Computed values

r²SCAN predicts that MnSi2TaY2 (P-4m2) has a density of states at the Fermi level of 0.44 per eV per atom.
r²SCAN predicts that Ga3ScTi5 (P63/mcm) has a density of states at the Fermi level of 0.76 per eV per atom.
r²SCAN gives U2Ta3Ge4 (Pnma) a density of states at the Fermi level of 0.60 per eV per atom.
r²SCAN predicts that Au3Ge4La2Ni (P-4m2) has a density of states at the Fermi level of 0.45 per eV per atom.
r²SCAN gives Ga5Pd (P21/m) a density of states at the Fermi level of 0.21 per eV per atom.
r²SCAN gives CaMnN4Zr2 (Cmcm) a density of states at the Fermi level of 0.12 per eV per atom.
r²SCAN gives Sr2PtZn3Ge4 (P-4m2) a density of states at the Fermi level of 0.30 per eV per atom.
r²SCAN predicts that Ca2Ge2IrRh (Ibam) has a density of states at the Fermi level of 0.47 per eV per atom.
r²SCAN gives RhZnZr2 (P4/mmm) a density of states at the Fermi level of 0.62 per eV per atom.
r2SCAN+U gives FeHfO6Sr2 (P4/mmm) a density of states at the Fermi level of 0.065 per eV per atom.
r²SCAN gives C4PtTi6 (Cmcm) a density of states at the Fermi level of 0.33 per eV per atom.
r²SCAN predicts that B6Mg2W (P6/mmm) has a density of states at the Fermi level of 0.16 per eV per atom.